Simulation summary

r²SCAN predicts that the complex formed by an O dopant on a N site and a Ti dopant on an Al site in 2H-AlN (charge -1, C1 symmetry, atom: the defect's O, with 3 Al and 1 Ti as neighbours) has a single-atom (Einstein) wavenumber (stiffest axis, with all other atoms held) of 611 cm-1, a single-atom (Einstein) wavenumber (middle axis, with all other atoms held) of 467 cm-1 and a single-atom (Einstein) wavenumber (softest axis, with all other atoms held) of 429 cm-1. HSE06 at r2SCAN's lattice predicts that F on O's site next to a vacancy of Si in Si2N2O [Cmc21] (charge -2, C1 symmetry, atom: the defect's F, with 1 Si as neighbours) has a single-atom (Einstein) wavenumber (stiffest axis, with all other atoms held) of 731 cm-1. r²SCAN gives the complex formed by Bi on a lattice site and the F interstitial in diamond-cubic Ge [Fd-3m, No. 227] (at the measured lattice, charge 0, C3v symmetry, atom: the defect's F, with 1 Ge as neighbours) (remark: the cell may be too small; may depend on the cell's size and k-points) a single-atom (Einstein) wavenumber (stiffest axis, with all other atoms held) of 344 cm-1, a single-atom (Einstein) wavenumber (middle axis, with all other atoms held) of 233 cm-1 and a single-atom (Einstein) wavenumber (softest axis, with all other atoms held) of 233 cm-1. r²SCAN gives the complex formed by a B dopant on a Si site and an O dopant on a C site in 4H-SiC (4H polytype, charge +1, Cs symmetry, atom: the defect's O, with 3 Si as neighbours) a single-atom (Einstein) wavenumber (stiffest axis, with all other atoms held) of 508 cm-1, a single-atom (Einstein) wavenumber (middle axis, with all other atoms held) of 496 cm-1 and a single-atom (Einstein) wavenumber (softest axis, with all other atoms held) of 398 cm-1. r²SCAN gives the complex formed by an O dopant on a Se site and a P dopant on a Se site in 2H-WSe2 [P63/mmc, No. 194] (2H polytype, at the measured lattice, charge -1, C3v symmetry, atom: the defect's O, with 3 W as neighbours) a single-atom (Einstein) wavenumber (stiffest axis, with all other atoms held) of 531 cm-1, a single-atom (Einstein) wavenumber (middle axis, with all other atoms held) of 470 cm-1 and a single-atom (Einstein) wavenumber (softest axis, with all other atoms held) of 467 cm-1. r²SCAN predicts that the complex formed by a Ti dopant on a Hf site and the H interstitial in ferroelectric orthorhombic HfO2 (charge +2, C1 symmetry, atom: the defect's H, with 1 O, 1 Ti and 1 Hf as neighbours) has a single-atom (Einstein) wavenumber (stiffest axis, with all other atoms held) of 3445 cm-1, a single-atom (Einstein) wavenumber (middle axis, with all other atoms held) of 955 cm-1 and a single-atom (Einstein) wavenumber (softest axis, with all other atoms held) of 757 cm-1. r²SCAN predicts that the complex formed by a Hf dopant on an Al site and the H interstitial in theta-Al2O3 [C2/m, No. 12] (charge -1, Cs symmetry, atom: the defect's H, with 2 Al, 1 Hf and 2 O as neighbours) has a single-atom (Einstein) wavenumber (stiffest axis, with all other atoms held) of 1701 cm-1, a single-atom (Einstein) wavenumber (middle axis, with all other atoms held) of 1467 cm-1 and a single-atom (Einstein) wavenumber (softest axis, with all other atoms held) of 1286 cm-1. HSE06 at r2SCAN's lattice gives antisite N on the B sublattice in cubic BN (charge +1, C3v symmetry, atom: the defect's N, with 3 N as neighbours) a single-atom (Einstein) wavenumber (stiffest axis, with all other atoms held) of 888 cm-1. RPBE at r2SCAN's lattice predicts that Al on Zr's site next to Si on Hf's site in HfZrO4 [Pc] (polar orthorhombic phase, Hf and Zr in alternate (001) planes, charge -1, C1 symmetry, atom: the defect's Si, with 5 O as neighbours) has a single-atom (Einstein) wavenumber (stiffest axis, with all other atoms held, 96-site cell, one k-point) of 471 cm-1. r²SCAN predicts that the complex formed by a F dopant on an O site and a Si dopant on an In site in bixbyite In2O3 [Ia-3, No. 206] (charge +2, C1 symmetry, atom: the defect's Si, with 4 O as neighbours) has a single-atom (Einstein) wavenumber (stiffest axis, with all other atoms held) of 595 cm-1, a single-atom (Einstein) wavenumber (middle axis, with all other atoms held) of 578 cm-1 and a single-atom (Einstein) wavenumber (softest axis, with all other atoms held) of 506 cm-1. r²SCAN predicts that the complex formed by a vacant O site and the H interstitial in alpha-SnO (charge +1, Cs but nearly D2d symmetry, atom: the defect's H, with 4 Sn and 4 O as neighbours) (remark: the H fills the vacancy) has a single-atom (Einstein) wavenumber (stiffest axis, with all other atoms held) of 850 cm-1, a single-atom (Einstein) wavenumber (middle axis, with all other atoms held) of 830 cm-1 and a single-atom (Einstein) wavenumber (softest axis, with all other atoms held) of 416 cm-1. r²SCAN gives the complex formed by a N dopant on an O site and a Si dopant on a Zr site in monoclinic ZrO2 [P21/c, No. 14] (charge -1, at a 4-fold site of O, C1 symmetry, atom: the defect's N, with 1 Si, 3 Zr and 4 O as neighbours) a single-atom (Einstein) wavenumber (stiffest axis, with all other atoms held) of 705 cm-1, a single-atom (Einstein) wavenumber (middle axis, with all other atoms held) of 503 cm-1 and a single-atom (Einstein) wavenumber (softest axis, with all other atoms held) of 485 cm-1. RPBE at r2SCAN's lattice gives the complex formed by Mg on a lattice site and N on a lattice site in cubic diamond (C) (charge -1, C3v symmetry, atom: the defect's N, with 3 C and 1 Mg as neighbours) a single-atom (Einstein) wavenumber (stiffest axis, with all other atoms held) of 930 cm-1. r²SCAN predicts that the complex formed by a P dopant on a Si site and a P dopant on a Si site in hafnon (HfSiO4) (charge 0, C1 symmetry, atom: the defect's P with the shorter distance to its nearest O, with 4 O as neighbours) (remark: the structure may be metastable in r2SCAN) has a single-atom (Einstein) wavenumber (stiffest axis, with all other atoms held) of 813 cm-1, a single-atom (Einstein) wavenumber (middle axis, with all other atoms held) of 709 cm-1 and a single-atom (Einstein) wavenumber (softest axis, with all other atoms held) of 701 cm-1. r²SCAN predicts that S on O's site next to a vacancy of Zn in wurtzite ZnO [P63mc] (charge 0, Cs symmetry, atom: the defect's S, with 1 O and 2 Zn as neighbours) has a single-atom (Einstein) wavenumber (stiffest axis, with all other atoms held) of 368 cm-1, a single-atom (Einstein) wavenumber (middle axis, with all other atoms held) of 288 cm-1 and a single-atom (Einstein) wavenumber (softest axis, with all other atoms held) of 282 cm-1. r²SCAN gives the complex formed by a N dopant on a P site and antisite P on the In sublattice in zinc-blende InP [F-43m, No. 216] (charge 0, C3v symmetry, atom: the defect's N, with 3 In as neighbours) (remark: further local modes may be missing) a single-atom (Einstein) wavenumber (stiffest axis, with all other atoms held) of 572 cm-1, a single-atom (Einstein) wavenumber (middle axis, with all other atoms held) of 572 cm-1 and a single-atom (Einstein) wavenumber (softest axis, with all other atoms held) of 186 cm-1. r²SCAN gives Cd on Ga's site next to Si on Ga's site in wurtzite GaN [P63mc] (charge 0, C1 symmetry, atom: the defect's Si, with 4 N as neighbours) (remark: the defect has a further local mode, which wasn't calculated) a single-atom (Einstein) wavenumber (stiffest axis, with all other atoms held) of 581 cm-1, a single-atom (Einstein) wavenumber (middle axis, with all other atoms held) of 532 cm-1 and a single-atom (Einstein) wavenumber (softest axis, with all other atoms held) of 521 cm-1. r²SCAN predicts that the complex formed by antisite As on the Ga sublattice and a N dopant on an As site in zinc-blende GaAs [F-43m, No. 216] (charge 0, C3v symmetry, atom: the defect's N, with 3 Ga as neighbours) has a single-atom (Einstein) wavenumber (stiffest axis, with all other atoms held) of 597 cm-1, a single-atom (Einstein) wavenumber (middle axis, with all other atoms held) of 597 cm-1 and a single-atom (Einstein) wavenumber (softest axis, with all other atoms held) of 244 cm-1. r²SCAN gives the complex formed by a Zr dopant on an Y site and a native O interstitial in cubic Y2O3 (charge +1, C1 symmetry, atom: the defect's O, with 1 O, 1 Zr and 2 Y as neighbours) a single-atom (Einstein) wavenumber (stiffest axis, with all other atoms held) of 686 cm-1, a single-atom (Einstein) wavenumber (middle axis, with all other atoms held) of 479 cm-1 and a single-atom (Einstein) wavenumber (softest axis, with all other atoms held) of 287 cm-1. r²SCAN gives an O dopant on a P site in zinc-blende GaP [F-43m, No. 216] (charge +1, C3v symmetry, atom: the defect's O, with 3 Ga as neighbours) a single-atom (Einstein) wavenumber (stiffest axis, with all other atoms held) of 391 cm-1, a single-atom (Einstein) wavenumber (middle axis, with all other atoms held) of 389 cm-1 and a single-atom (Einstein) wavenumber (softest axis, with all other atoms held) of 258 cm-1. r²SCAN predicts that the complex formed by a N dopant on an O site and a N dopant on an O site in hexagonal La2O3 (charge +4, at a 4-fold site of O, Ci but nearly C2h symmetry, atom: the other of the defect's two N, with 1 N and 4 La as neighbours) has a single-atom (Einstein) wavenumber (stiffest axis, with all other atoms held) of 1594 cm-1, a single-atom (Einstein) wavenumber (middle axis, with all other atoms held) of 361 cm-1 and a single-atom (Einstein) wavenumber (softest axis, with all other atoms held) of 143 cm-1.